Simulation summary

We ran TASK on N on O's site near the interface of amorphous HfO2 on amorphous InGaZn4O7 (2.9 Å into the amorphous InGaZn4O7 from interface 2, at a site bonded to 1 Ga + 3 Zn) (remark: one site in one model; a metastable level in HSE06; the glass itself may hold the carrier; includes a wider rearrangement of the stack; not converged with the cell's size; its depth differs with its charge; the same calculation in HSE06 missed its lab check) and found that its transition level above valence band of amorphous InGaZn4O7 (+3/+2) is 1.29 eV and its transition level above valence band of amorphous InGaZn4O7 (+1/0) is 1.44 eV.